Simulation summary

| formula | space group | system | method | remark | result |
|---|---|---|---|---|---|
| the reaction SiH2Cl2* → SiH2Cl* + Cl* on Si-terminated tetragonal WSi2(112) precovered with 6.4 Br per nm² | - | 1.24 nm² cell | harmonic transition-state theory on optB88-vdW//rev-vdW-DF2 | the same calculation in rev-vdW-DF2 missed its lab check on clean surfaces' barriers; the layer has a lower arrangement that the search missed; the surface itself rearranges | log10(reaction probability per collision from the gas) at 300 °C, site blocking by the layer ignored -18.2 |
| surface reaction HfH(NH)Cl_ads → Hf(NH)Cl_ads + H_ads on HfN(100), Hf/N termination | - | - | rev-vdW-DF2 | - | TS Hf···H distance (bond cleavage) 3.36 Å; magnitude of the imaginary frequency at the transition state in the rigid-slab approximation 366 cm⁻¹; Bader charge on the adsorbate in the transition state (net) -1.05 e; ZPE correction to E_a,fwd -0.07 eV |
| cubic carbon (C) | Fd-3m | Ge_{C}–Mg_{C} complex, M_tot = 0 μ_B at q = 0, M_tot = 1 μ_B at q = -1 | HSE06 | it has rearranged away from the named sites | acceptor level (0/-) above E_v 4.54 eV; acceptor level (0/-) below E_c 0.76 eV |
| amorphous Al2O3 on an amorphous InGa3Zn2O8 substrate | - | O atom (bonded to 2 Ga at 1.82 to 2.10 Å, 1 Zn at 2.01 Å and 1 In at 2.24 Å; 4.6 Å from the defect's centre; 4.6 Å into the amorphous InGa3Zn2O8 from the interface) at an O vacancy (charge +2; 6.5 Å into the amorphous InGa3Zn2O8 from the interface) in a stack | r2SCAN ΔSCF on HSE06 geometries | atoms' shifts narrowly missed their lab check; one small model of the interface; includes a wider rearrangement of the stack; atoms move off their sites | defect-induced shift in the O 1s binding energy of the same atom 0.83 eV |